| formula | symmetry | case | theory | remark | result |
|---|---|---|---|---|---|
| Zr₂GaN | R3̄m, no. 166 | - | WC | - | electronic DOS in a window of about ±0.4 eV centered on the Fermi energy 0.374 states/eV per atom |
| TaNbMo₂C₂ | P3m1, no. 156 | neutral Vac_C (next to 3 Mo and 3 Ta), 24-atom simulation cell | HSE06 hybrid DFT | - | electronic DOS in a window of about ±0.4 eV centered on the Fermi energy 0.407 states/eV per atom |
| NbV₂Ga₂ | P4/mbm, no. 127 | neutral Va_Ga, 30-atom simulation cell | DFT (PBEsol) | - | electronic DOS in a window of about ±0.4 eV centered on the Fermi energy 0.799 states/eV per atom |
| Ca₂ScPt₇P₃ | I4̄m2, no. 119 | - | OFR2 | - | electronic DOS in a window of about ±0.4 eV centered on the Fermi energy 0.321 states/eV per atom |
| Hf₂Cu₃Ga | Fmmm, no. 69 | neutral Vac_Hf (next to 8 Cu, 4 Ga and 2 Hf), 36-atom simulation cell | BEEF-vdW | - | electronic DOS in a window of about ±0.4 eV centered on the Fermi energy 0.679 states/eV per atom |
| Ca₂YCu₂ | P4/mbm, no. 127 | - | r²SCAN+rVV10 | - | electronic DOS in a window of about ±0.4 eV centered on the Fermi energy 0.683 states/eV per atom |
| ZrPt₂Se₄Te₂ | P3m1, no. 156 | Ta_Zr, 1 out of 4 | vdW-DF2 | - | electronic DOS in a window of about ±0.4 eV centered on the Fermi energy 0.346 states/eV per atom |
| Be₁₇Hf₂ | R3̄m, no. 166 | neutral Vac_Hf, 38-atom simulation cell | r2SCAN meta-GGA | - | electronic DOS in a window of about ±0.4 eV centered on the Fermi energy 0.168 states/eV per atom |
| Hf₄GaN₂ | P2₁/m, no. 11 | neutral Vac_Hf (3-fold site), 28-atom simulation cell | vdW-DF2 | - | electronic DOS in a window of about ±0.4 eV centered on the Fermi energy 0.351 states/eV per atom |
| CrPd₉Au₂ | P4/mmm, no. 123 | - | DFT (PBEsol) | not the ground state | electronic DOS in a window of about ±0.4 eV centered on the Fermi energy 1.229 states/eV per atom; spin polarization near the Fermi level 20.44 %; maximum local spin moment 2.642 μB |
| Y₈SnSb₃Te₄ | R3̄m, no. 166 | neutral Vac_Y (next to 3 Sb and 3 Te), 32-atom simulation cell | HSE06 hybrid DFT | - | electronic DOS in a window of about ±0.4 eV centered on the Fermi energy 0.213 states/eV per atom |
| Co₃IrAlGa₃ | Pmmm, no. 47 | - | r2SCAN meta-GGA | doubtful: the cells may be in different spin or electronic states, so their differences needn't come from the stated change | electronic DOS in a window of about ±0.4 eV centered on the Fermi energy 0.481 states/eV per atom; VRH shear modulus G 94.85 GPa; Hill Young's modulus E_H 247.7 GPa; enthalpy of mixing ΔH_mix from the Pmmm end members Co₃IrAl₄ and Co₃IrGa₄ 28.34 meV per atom |
| Hf₂NbC₃ | I4/mmm, no. 139 | - | r2SCAN meta-GGA | - | electronic DOS in a window of about ±0.4 eV centered on the Fermi energy 0.219 states/eV per atom |
| ZrNiAuAl | P-6m2 | - | OFR2 | - | electronic DOS in a window of about ±0.4 eV centered on the Fermi energy 0.461 states/eV per atom |
| AlB2-type NbB₂ | - | Ru_Nb, dopant: Ru, 25% | WC | - | electronic DOS in a window of about ±0.4 eV centered on the Fermi energy 0.326 states/eV per atom |
| Ca2Mg10AlIn2Ga | C2 | - | rMS-RPBEl | doubtful | electronic DOS in a window of about ±0.4 eV centered on the Fermi energy 0.344 states/eV per atom |
| Pt₃Cu₂Al₁₀ | I4/mmm, no. 139 | - | r2SCAN meta-GGA | - | electronic DOS in a window of about ±0.4 eV centered on the Fermi energy 0.346 states/eV per atom |
| Pt3Al | Pm-3m | Cr substituting for Al, 1 in 8 | r2SCAN meta-GGA | - | electronic DOS in a window of about ±0.4 eV centered on the Fermi energy 0.659 states/eV per atom; spin polarization near the Fermi level 14.11 %; total spin magnetic moment of the cell 3.217 μB; maximum local spin moment 3.162 μB |
| Sc6As3SeS2 | C2/m | neutral Sc vacancy (next to 3 As, 2 S and 1 Se), 36-atom cell | MGGAC | - | electronic DOS in a window of about ±0.4 eV centered on the Fermi energy 0.306 states/eV per atom |
| CaIrAu | Imma, no. 74 | - | DFT-LDA | - | electronic DOS in a window of about ±0.4 eV centered on the Fermi energy 0.662 states/eV per atom |
| Pt6Te7I | R3m | far pair | r²SCAN+SOC | - | electronic DOS in a window of about ±0.4 eV centered on the Fermi energy 0.355 states/eV per atom |
| ZrIr₄Sn₆ | I4̄2m, no. 121 | - | DFT (PBEsol) | - | electronic DOS in a window of about ±0.4 eV centered on the Fermi energy 0.442 states/eV per atom |
| La₂Rh₃AlSi₄ | P4̄m2, no. 115 | neutral Vac_Si (site 2 of 3), 30-atom simulation cell | r2SCAN meta-GGA | doubtful: the average over energy may be far from the value at the Fermi level itself, and can even change the other way | electronic DOS in a window of about ±0.4 eV centered on the Fermi energy 0.528 states/eV per atom |
| HfNb₂IrO₈ | Cmmm, no. 65 | - | OFR2 | - | electronic DOS in a window of about ±0.4 eV centered on the Fermi energy 0.139 states/eV per atom |
| CoSi₄ | P3₁21, no. 152 | Ge_Si (site 2 of 3), 1 out of 24 | HISS | - | electronic DOS in a window of about ±0.4 eV centered on the Fermi energy 0.166 states/eV per atom |
| SrRh2O6 | P-31m | - | HSE06 hybrid DFT | - | electronic DOS in a window of about ±0.4 eV centered on the Fermi energy 0.262 states/eV per atom; spin polarization near the Fermi level -99.99 %; maximum local spin moment 0.886 μB |
| Y₂PdGa | P4/mmm, no. 123 | - | r2SCAN meta-GGA | - | electronic DOS in a window of about ±0.4 eV centered on the Fermi energy 0.544 states/eV per atom |
| NbW4Si10 | I4/mmm | - | DFT (PBEsol) | - | electronic DOS in a window of about ±0.4 eV centered on the Fermi energy 0.186 states/eV per atom |
| Ba₄MgAg₂ | P6₃/mmc, no. 194 | - | r2SCAN meta-GGA | - | electronic DOS in a window of about ±0.4 eV centered on the Fermi energy 0.911 states/eV per atom |
| Sr₃Ga₂GeSi | C2, no. 5 | Sb_Ge, 1 out of 5 | HSE06 hybrid DFT | - | electronic DOS in a window of about ±0.4 eV centered on the Fermi energy 0.261 states/eV per atom |
| Nb₆PdGa | Pm3̄, no. 200 | - | HSEsol | - | electronic DOS in a window of about ±0.4 eV centered on the Fermi energy 1.046 states/eV per atom |
| ScPd₉Ag₂ | P4/mmm, no. 123 | neutral Ag_Pd (site 1 of 4), 24-atom simulation cell | HSE06 hybrid DFT | - | electronic DOS in a window of about ±0.4 eV centered on the Fermi energy 0.525 states/eV per atom |